compound, symmetry, system, functional, remark, result
orthorhombic PtPdSi, "Pnma, No. 62", -, r2SCAN, -, volume 14.5 Å³/atom
monoclinic CoTeI, "P21/m, No. 11", -, r2SCAN+rVV10, -, bulk modulus 31 GPa
cubic La6C2BiSb, "Fm-3m, No. 225", -, PBEsol, -, density of states within about 0.2 eV of the Fermi level 0.751 states/eV per atom; shear modulus (Hill average) 40.38 GPa; Young's modulus (Hill average) 101.0 GPa; elastic constant C11 138.4 GPa; elastic constant C12 32.11 GPa; elastic constant C44 33.56 GPa
cubic Ni4SnSiO8, "F-43m, No. 216", parallel spins, HSE06, -, calculated band gap 3.23 eV
triclinic C8H26Al2N4, "P-1, No. 2", -, rVV10, doubtful: the cell isn't fully relaxed, volume 8.2 Å³/atom
TaMoSi2C4, P3m1, -, PBEsol, -, density of states within about 0.2 eV of the Fermi level 0.402 states/eV per atom
tetragonal FePdAs, "P4/nmm, No. 129", -, r2SCAN, -, density 8.825 g/cm³; mean distance to the nearest neighbour 2.574 Å; lattice constant a 3.744 Å; lattice constant c 6.368 Å; mean distance from the As site to its 5 nearest neighbours 2.571 Å
monoclinic Lu2C3N6, "C2/m, No. 12", -, r2SCAN, -, calculated band gap 2.75 eV
trigonal ZrP2O6Cl2, "P-3m1, No. 164", -, HSE06+D3(BJ), -, calculated smallest direct gap 5.922 eV
monoclinic FeBi2F8, "C2/m, No. 12", "biaxial ε_∥ = +0.5%, (001) plane", PBEsol+DMFT, -, calculated band gap 3.25 eV
orthorhombic KLaHf2O6, "Amm2, No. 38", P = 5 GPa, PBEsol, -, volume 13.2 Å³/atom
tetragonal Co5Al4, "I4/mmm, No. 139", "biaxial ε_∥ = -1.5%, (001) plane", LDA, -, density of states within about 0.2 eV of the Fermi level 1.174 states/eV per atom; spin polarisation near the Fermi level -36.44 %; largest spin moment on one atom 0.452 μB